Computed values

ScNiGe [P6₃mc], constrained to the ScNiSn lattice; PBEsol; density of states within about 0.2 eV of the Fermi level: 0.758 states/eV per atom; Drude plasma energy (mean over directions): 3.891 eV; Drude plasma energy (in the basal plane): 3.486 eV; Drude plasma energy (along c): 4.596 eV; resistivity times mean free path, ρλ (mean over directions): 11.91 10⁻¹⁶ Ω m²; resistivity times mean free path, ρλ (in the basal plane): 16.68 10⁻¹⁶ Ω m²
Fr3HBrCl [C2/m]; rMS-RPBEl; volume: 50.2 Å³ per atom
Au₃Ag [Fmmm]; HSE06; calculated band gap: 0.00 eV
BaSrAg₂Ga₂ [P-3m1]; r2SCAN+SOC; density of states within about 0.2 eV of the Fermi level: 0.856 states/eV per atom